DFT results

amorphous Ge–Ti–Si–Nb–O (17.5 at.% Ge, 7.3 at.% Ti, 6.3 at.% Si, 2 at.% Nb and 67 at.% O)
functional: DFT-r2SCAN
remark: a learned potential made the glass
DC dielectric constant: 7.17

amorphous Zn–Al–O (37 at.% Zn, 10.4 at.% Al and 52.6 at.% O)
functional: r2SCAN with HSE06's shift
remark: a learned potential made the glass
real part of the refractive index at 633 nm: 1.917

amorphous B49Si39Al12 oxynitride with 32% N
functional: r2SCAN with HSE06's shift
remark: a learned potential made the glass
theoretical optical band gap (Tauc): 4.83 eV
real part of the refractive index at 633 nm: 1.628

amorphous SiCO (atomic ratio Si:C:O = 71:23:6, 2.424 g/cc)
functional: r2SCAN+rVV10
remark: a learned potential made the glass
E-modulus: 145 GPa
mean bond length: 2.118 Å
ΔEf: -0.00540 eV per atom
pressure (p): -4.2 GPa

amorphous Si84Al10P6 oxide
functional: DFT-r2SCAN
remark: a learned potential made the glass
DC dielectric constant: 3.98

amorphous La–Si–O (26 at.% La, 11.7 at.% Si and 62.3 at.% O)
functional: r2SCAN with HSE06's shift
remark: a learned potential made the glass
theoretical optical band gap (Tauc): 5.60 eV
real part of the refractive index at 633 nm: 1.922

amorphous Hf–O–N (37.4 at.% Hf, 38.2 at.% O and 24.4 at.% N)
functional: r2SCAN+rVV10
remark: a learned potential made the glass
gravimetric density: 10.04 g/cc
E-modulus: 172 GPa
mean number of nearest neighbours around a cation: 6.07
mean bond length: 2.134 Å
ΔEf: -2.91 eV per atom

amorphous B–Si–Zr–O–N (18.2 at.% B, 10.4 at.% Si, 8.5 at.% Zr, 58.5 at.% O and 4.4 at.% N)
functional: r2SCAN+rVV10
remark: a learned potential made the glass
gravimetric density: 2.827 g/cc
E-modulus: 52.7 GPa
mean number of nearest neighbours around a cation: 3.92
mean bond length: 1.690 Å
ΔEf: -2.75 eV per atom